Formula	Space group	System	Theory	Mean Pt 4f7/2 core-level shift due to screening [eV]
Pt3GeSi5	Imm2, #44	element: Pt	DFT (r2SCAN)	0.78